Q: What does r2SCAN give for an O atom (bonded to 1 In and 2 Ga; 3.16 Å from the defect) at interstitial H (charge +1; as a hydroxyl; nearest metals Ga at 2.4 Å, Ga at 2.8 Å, Ga at 2.8 Å, Zn at 2.8 Å and Ga at 2.9 Å) in amorphous In-Ga-Zn oxide (In:Ga:Zn = 1:2:1) (remark: not checked against measurements; a learned potential made the glass; includes a lasting rearrangement of the glass; without the cell's charged background, about 0.2 eV higher per unit of positive charge; with the core hole its sign may differ)?
A: The initial-state O 1s core-level shift (CLS) from the mean O binding energy in the defect-free film is 0.49 eV and the change in the atom's initial-state O 1s binding energy on introducing the defect is 0.33 eV.

Q: What does r²SCAN ΔSCF on r²SCAN+rVV10 geometries give for a surface Co atom (bonded to H and 9 Co, and to Si of the adsorbate; 0.1 Å above the adsorbate-free surface's top heavy atom; one of 6 alike) beside intact adsorbed trisilylamine on bare Co(0001) slab (surface coverage 1.19 nm⁻²) (remark: its lab check passed, but had no case like this; at best metastable, as a reacted form is lower; about the mean of a spin-split line)?
A: The Co 2p3/2 CLS relative to the substrate component is 0.03 eV, the initial-state term of ΔE_B(Co 2p3/2) relative to the substrate line is -0.14 eV and the final-state (screening) contribution to the Co 2p3/2 binding energy shift from the substrate line is 0.17 eV.

Q: What does r2SCAN give for an O atom (bonded to 2 In, 1 Ga and 1 Zn at 1.91 to 2.32 Å) in a-In–Ga–Zn–O with cation ratio In:Ga:Zn = 10:1:1 (pristine structure from quench run 7) (remark: such values missed their lab check; a learned potential made the glass)?
A: The ¹⁷O quadrupolar coupling constant C_Q is -2.46 MHz and the quadrupolar asymmetry parameter η_Q is 0.62.

Task: estimate the HSE06 on r²SCAN geometries result for a Ga atom (bonded to 4 O; 3.47 Å from the defect) at interstitial H (charge +1; as a hydroxyl; nearest metals Zn at 2.5 Å, Zn at 2.5 Å, In at 2.6 Å, In at 2.7 Å and In at 2.8 Å) in a-In–Ga–Zn–O with cation ratio In:Ga:Zn = 1:3:2 (remark: such values missed their lab check; a learned potential made the glass).
Answer: ⁷¹Ga quadrupole coupling C_Q (eQV_zz/h) 11.5 MHz

Q: What does LDA on r²SCAN+rVV10 geometries give for a hexagonal wurtzite Al0.67Sc0.33N(0001) slab between the Ti-terminated (111) surfaces of two TiN electrodes shorted together (8 cation planes thick, ordered alloy with zigzag chains of the rarer cation, rock-salt TiN strained to fit the film, single domain, with 1/3 F added for each outermost cation at its top interface, at the bottom electrode) (remark: the same calculation in r2SCAN+rVV10 missed its lab check; the electrode is strained by up to 5.6%; an interface reacted; a band edge is near the Fermi level in r2SCAN+rVV10, so carriers may spill into the film; includes any change in the interface's bonding)?
A: The Φ_n(P away from electrode) − Φ_n(P toward electrode) is -1.08 eV.

Task: estimate the r2SCAN result for migration of the F interstitial in HfC (No. 225) (stable site: F on an C site with the C kicked out, topmost saddle of the 3D hopping network, F next to 1 C).
Answer: lower F vibrational frequency ħω normal to the jump path in a rigid host lattice 61 meV and upper local-mode energy ħω_⊥ of fluorine transverse to the path (frozen host) 83 meV

Task: estimate the LAK on r²SCAN geometries result for In2O3 (Ia-3) with Br on 4.17% of the O sites (1.9×10²¹ cm⁻³) (periodic array of neutral dopants, at the undoped r2SCAN lattice, no spin-orbit coupling) (remark: the same calculation in HSE06 missed its lab check).
Answer: absorption-edge blueshift of the pristine host in the rigid-band approximation (RBA) at equivalent electron doping 1.680 eV, m*_opt (undoped host, rigid bands, same electron concentration) 0.463 m_e and unscreened plasma energy of the undoped host in the rigid-band approximation at the same electron concentration 2.39 eV

Task: estimate the HSE06-D3(BJ)//r²SCAN+rVV10 with a ωB97M-V cluster correction result for the etch step (*N)2(*NH)Si(OH) + H2O(g) → (*N)(*NH)Si(OH)2 + *NH (H2O breaking the Si-N back bond (to *N), with a neighbouring group of the surface as the proton's relay) on β-Si3N4(0001) surface with 6.0 OH groups and 6.0 NH groups per nm² (lateral cell size: 1.50 nm²) (remark: r2SCAN+rVV10 missed its lab check on barriers; the saddle may be that of another motion; the surface is metastable, as it has a lower form).
Answer: energy barrier from the adsorbed reactants to the transition state 2.02 eV, TS energy relative to isolated reactants 1.46 eV and activation energy of the reverse reaction 0.73 eV